Computed values

| Formula | Space group | Case | Theory | Remark | Result |
|---|---|---|---|---|---|
| Mn4KAs3 | P4/mmm | double counting: fixed, bands: r2scan, kelvin: 600 | r2SCAN+DMFT at 600 K with a fixed double counting, paramagnetic, with an assumed rate for phonons | - | dc resistivity ρ at T = 600 K (DMFT) 825 micro-ohm cm; DMFT thermopower in the paramagnetic state at 600 K 0.0 μV/K |
| Fe3LiTe4 | P-43m | double counting: fixed, bands: r2scan, kelvin: 600 | r2SCAN+DMFT at 600 K with a fixed double counting, paramagnetic, with an assumed rate for phonons | - | dc resistivity ρ at T = 600 K (DMFT) 446 micro-ohm cm; DMFT thermopower in the paramagnetic state at 600 K -7 μV/K |
| modified-fluorite ruthenium(IV) oxide | - | - | r2SCAN+DMFT at 600 K, paramagnetic, with an assumed rate for phonons | with mostly assumed scattering | dc resistivity ρ at T = 600 K (DMFT) 96 micro-ohm cm; thermoelectric power calculated within DMFT at 600 K 6 μV/K |
| Al2Fe3MgSi2N8 | P-4 | double counting: fixed, bands: r2scan, kelvin: 600 | r2SCAN+DMFT at 600 K with a fixed double counting, paramagnetic, with an assumed rate for phonons | - | dc resistivity ρ at T = 600 K (DMFT) 1200 micro-ohm cm; DMFT thermopower in the paramagnetic state at 600 K 17 μV/K |
| Mn3FeSi4 | R3 | double counting: fixed, bands: r2scan, kelvin: 600 | r2SCAN+DMFT at 600 K with a fixed double counting, paramagnetic, with an assumed rate for phonons | - | dc resistivity ρ at T = 600 K (DMFT) 184 micro-ohm cm |
| GaMnY | P-62m | - | r2SCAN+DMFT at 600 K with a fixed double counting, paramagnetic, with an assumed rate for phonons | - | dc resistivity ρ at T = 600 K (DMFT) 267 micro-ohm cm; DMFT thermopower in the paramagnetic state at 600 K 8 μV/K |
| NiCo2MnVTaSb3 | Cm | double counting: fixed, bands: r2scan, kelvin: 600 | r2SCAN+DMFT at 600 K with a fixed double counting, paramagnetic, with an assumed rate for phonons | - | dc resistivity ρ at T = 600 K (DMFT) 518 micro-ohm cm; thermoelectric power calculated within DMFT at 600 K -92 μV/K |
| Pd2Mn | Immm | double counting: fixed, bands: r2scan, kelvin: 600 | r2SCAN+DMFT at 600 K with a fixed double counting, paramagnetic, with an assumed rate for phonons | - | dc resistivity ρ at T = 600 K (DMFT) 74 micro-ohm cm; thermoelectric power calculated within DMFT at 600 K 35 μV/K |
| CuNi6O12 | I41/amd | double counting: following, bands: r2scan, kelvin: 600 | r2SCAN+DMFT at 600 K, paramagnetic, with an assumed rate for phonons | - | dc resistivity ρ at T = 600 K (DMFT) 2038 micro-ohm cm |
| Al3Co2Mn | P4/mmm | double counting: fixed, bands: r2scan, kelvin: 600 | r2SCAN+DMFT at 600 K with a fixed double counting, paramagnetic, with an assumed rate for phonons | - | dc resistivity ρ at T = 600 K (DMFT) 158 micro-ohm cm; thermoelectric power calculated within DMFT at 600 K -18 μV/K |
| ZnCo7B4 | Amm2 | - | r2SCAN+DMFT at 600 K with a fixed double counting, paramagnetic, with an assumed rate for phonons | with mostly assumed scattering | dc resistivity ρ at T = 600 K (DMFT) 83 micro-ohm cm |
| Al4Mn3Ge2 | C2 | double counting: fixed, bands: r2scan, kelvin: 600 | r2SCAN+DMFT at 600 K with a fixed double counting, paramagnetic, with an assumed rate for phonons | - | dc resistivity ρ at T = 600 K (DMFT) 421 micro-ohm cm |
| Al2Cr3Ge4 | I4/mmm | - | r2SCAN+DMFT at 600 K with a fixed double counting, paramagnetic, with an assumed rate for phonons | - | dc resistivity ρ at T = 600 K (DMFT) 93 micro-ohm cm; thermoelectric power calculated within DMFT at 600 K 3 μV/K |
| Ba-122 (BaFe2As2) | I4/mmm | - | r2SCAN+DMFT at 600 K with a fixed double counting, paramagnetic, with an assumed rate for phonons | - | dc resistivity ρ at T = 600 K (DMFT) 288 micro-ohm cm |
| Fe5Ta3HfSb4 | R3m | double counting: fixed, bands: r2scan, kelvin: 600 | r2SCAN+DMFT at 600 K with a fixed double counting, paramagnetic, with an assumed rate for phonons | - | dc resistivity ρ at T = 600 K (DMFT) 1583 micro-ohm cm |
| MnCaB4 | Pbam | double counting: fixed, bands: r2scan, kelvin: 600 | r2SCAN+DMFT at 600 K with a fixed double counting, paramagnetic, with an assumed rate for phonons | - | dc resistivity ρ at T = 600 K (DMFT) 430 micro-ohm cm |